{"compound": "perovskite SrTiO3", "system": "(001) film at 0% biaxial strain, space group P1", "method": "LDA", "remark": "not checked against measurements; its symmetry isn't settled", "strain energy relative to the stress-free cell [meV per formula unit]": 0.9, "mean in-plane stress (positive if tensile) [GPa]": 0.8}
{"compound": "Cu2O(100) with 5.6 bridging OH/nm² (model of native copper oxide)", "system": "reaction O-H* + MoCp2H2 → O-MoH2(C5H5)* + CpH (with that O pulled off the surface; MoCp2H2 = bis(cyclopentadienyl)dihydridomolybdenum), 1.43 nm² surface unit cell, gas-phase pressure of 10 Pa", "method": "transition-state theory on r2SCAN+rVV10", "remark": "this method missed its lab check on sticking probabilities; other bonds change too; with estimated vibrations", "log10 of the net rate per site in s⁻¹, ignoring competing reactions (150 °C)": -10.2, "log10 of the net rate per site in s⁻¹, ignoring competing reactions (250 °C)": -8.5, "log10 of the net rate per site in s⁻¹, ignoring competing reactions (350 °C)": -7.3, "log10 of the net rate per site in s⁻¹, ignoring competing reactions (450 °C)": -6.4}